Formula  Symmetry  Functional  T$_{c}$ (μ* = 0.10) [K]  T$_{c}$ (μ* = 0.16) [K]
HfAg  P4/nmm  r2SCAN  0.00  0.00
MgCu2-type Al$_{2}$Sr  -  r2SCAN  1.5  0.28
antiperovskite PbLa$_{3}$C  -  r2SCAN  4.8  2.6
GaIr$_{2}$BaAs  I4mm, tetragonal  r2SCAN  0.00  0.00